DFT results

crystal  symmetry  case  method  remark  result
ordered ZrSi$_{0.5}$Ge$_{0.5}$O$_4$  I$\bar{4}$m2, #119  -  PBEsol  without LO-TO splitting  top zone-centre optical mode 957 cm⁻¹
ordered Ta$_{0.5}$Nb$_{0.5}$Ni  P4/mmm, #123  -  PBEsol  -  heat of formation -0.17 eV/atom
HfTiPd2W2  Imm2  +2.25% uniaxial strain along [010]  HSE06  -  cell volume per atom 17.2 Å3/atom
Ti2PSe2  C2/m  -  HSE12s  -  computed bandgap energy 0.00 eV
ordered KCuSe$_{0.75}$S$_{0.25}$  Imm2, #44  -  PBEsol  -  heat of formation -0.67 eV/atom
intermetallic TaRuBi  F$\bar{4}$3m, #216  -  LDA  -  cell volume per atom 19.8 Å3/atom
intermetallic Hf$_2$WAu  P4/mmm, #123  -  vdW-DF3-opt2  -  near-Fermi-level density of states (DOS, window half-width ≈ 0.2 eV) 0.760 states/eV per atom; mean magnitude of the group velocity on the Fermi surface 4.349 10⁵ m/s; Voigt–Reuss–Hill shear modulus 57.00 GPa; E$_{VRH}$ 153.6 GPa; C$_{11}$ 243.8 GPa; C$_{12}$ 147.0 GPa
AsFO  P$\bar{1}$, #2  pressurized to 2 GPa  SevenNet-l3i5+D3(BJ) (machine-learned potential)  -  lowest optical phonon frequency at Γ (imaginary shown as negative) 96.29 cm⁻¹
potassium lanthanum titanium oxide KLaTi$_2$O$_6$  Imm2, #44  -  r2SCAN  -  heat of formation -3.36 eV/atom
ordered Mg$_{0.5}$Zn$_{0.5}$PbBr$_4$  C2/m, #12  -3% axial strain in the [010] direction  HSE06+D3(BJ)  -  lowest optical phonon frequency at Γ (imaginary shown as negative) 28.60 cm⁻¹
ordered Hf$_{1.5}$Zr$_{0.5}$Rh  P4mm, #99  -  mBEEF  -  cell volume per atom 18.3 Å3/atom
AgCNO  Cmcm, #63  -  r2SCAN+D3(BJ)  -  heat of formation 0.36 eV/atom
B$_5$InSb$_6$  P3m1, #156  -  r2SCAN  without LO-TO splitting  top zone-centre optical mode 613 cm⁻¹
BeZn4S3Se2  R3m  -  r2SCAN+D3(BJ)-ATM  -  average high-frequency dielectric constant 5.684; zero-frequency electronic refractive index (directional average) 2.384; birefringence (n$_e$ − n$_o$) 0.015
Sr2AuP  R-3m  -  r2SCAN  -  length of lattice vector a 4.519 Å; lattice parameter c 21.40 Å; density 5.308 g/cm^3; average nearest-neighbor distance ⟨d$_{NN}$⟩ 3.096 Å
intermetallic Hf$_3$Ni$_2$Ga  P4/mmm, #123  -  PBEsol  -  basal-plane resistivity scaling figure of merit (ρ$_{0λ}$) 11.25 10⁻¹⁶ Ω m²; ρ$_{0λ}$ along c 17.03 10⁻¹⁶ Ω m²; Poisson's ratio ν$_H$ in the Hill approximation 0.351; polycrystalline longitudinal sound velocity 4.122 km s⁻¹; polycrystalline transverse sound velocity 1.977 km s⁻¹; Debye temperature from elastic constants 261.3 K